Simulation summary

A Pt-for-Pd substitution (next to 12 Pd) in FePd7 in Fmmm, orthorhombic (1 out of 28) was studied in WC, where its mean density of states in a window of roughly ±0.4 eV centred on E_F equals 1.118 states/eV per atom, its spin polarization near the Fermi level equals -19.58 %, its total magnetic moment per cell equals 21.81 μ_B and its maximum atom-resolved spin moment equals 3.324 μ_B.
Within r²SCAN, Ti substituting for Al in AgAlTe2 in I-42d (10% Ti) is found to have a total magnetic moment per cell of 1 μ_B and a maximum atom-resolved spin moment of 0.966 μ_B.
An O-for-Cl substitution (site 1 of 2) in Bi2STeCl2 in P3m1, trigonal (1 out of 8) was studied in LDA (remark: doubtful: it includes the strain energy of another functional's geometry), where its substitution energy E_sub equals 0.6 eV.
Within r²SCAN, a neutral Ga-on-Pd antisite defect (site 1 of 3) in La2Pd3NiGa2 in P3m1, trigonal (32-atom supercell) is found to have a mean density of states in a window of roughly ±0.4 eV centred on E_F of 0.601 states/eV per atom.
Within HSE06, the (110) facet of CuMoO4 (copper molybdate) in Cmcm, orthorhombic (thickness t = 4.8 Å) (remark: doubtful) is found to have an electron affinity of 5.6 eV.
Within PBEsol, the (110) surface of LaNi2GeSb in P4/nmm (6.4 Å film) is found to have a mean density of states in a window of roughly ±0.2 eV centred on E_F of 0.867 states/eV per atom.
A Fe-for-vanadium substitution in HfTi3VN5 in R3m, rhombohedral (1 out of 4) was studied in r²SCAN+rVV10 (remark: doubtful: the cells may be in different spin or electronic states, so their differences needn't come from the stated change), where its mean density of states in a window of roughly ±0.4 eV centred on E_F equals 0.419 states/eV per atom and its total magnetic moment per cell equals 8.078 μ_B.
Within PBEsol, V5Ru6Si in Cmmm, orthorhombic is found to have a cell volume per atom of 13 Å³ per atom.
Within PBEsol, HgZn3S3Se in P3m1, trigonal is found to have a shear modulus (VRH average) of 26.30 GPa, a Young's modulus E in the Hill approximation of 69.97 GPa, a single-crystal elastic constant C11 of 102.0 GPa and a single-crystal elastic constant C12 of 51.78 GPa.
A (110)-oriented slab of CaYPt2 (thickness ≈ 10 Å, indices referred to the ordered cell, Sc substituted for the outermost Ca) was studied in r²SCAN, where its mean density of states in a window of roughly ±0.2 eV centred on E_F equals 0.528 states/eV per atom.
CrClBr2 in C2/m, monoclinic was studied in HLE17, where its directional harmonic mean hole mass ⟨1/m_h*⟩⁻¹ equals 2.070 mₑ and its maximum atom-resolved spin moment equals 3.312 μ_B.
The (110) surface of KNaPdSe2 in Cmc21 (14.3 Å film) was studied in BEEF-vdW, where its electron affinity equals 3.9 eV.
The (001) surface of Ti4MoN4 in I4/m (8.4 Å film) was studied in r²SCAN+SOC, where its mean density of states in a window of roughly ±0.2 eV centred on E_F equals 0.459 states/eV per atom.
Cu2PbTe3 in Cm, monoclinic was studied in PBEsol, where its unit-cell parameter a equals 7.479 Å, its lattice constant b equals 13.17 Å, its length of lattice vector c equals 4.310 Å, its ρ_calc equals 6.862 g/cm3, its mean nearest-neighbour (NN) spacing equals 2.603 Å and its Cu–neighbour distance averaged over the 4 closest atoms equals 2.537 Å.
Within PBEsol, CuAgHgSiS4 in Pc is found to have a directional harmonic mean hole mass ⟨1/m_h*⟩⁻¹ of 0.393 mₑ and a formation energy referenced to the Pmn21 phases of Cu2HgSiS4 and Ag2HgSiS4 of 1.883 meV per atom.
Within MACE-MPA-0 (machine-learned potential), the (010) surface of CdHg2Te3 in Cc (20.7 Å film) is found to have a surface formation energy of 0.1 J/m².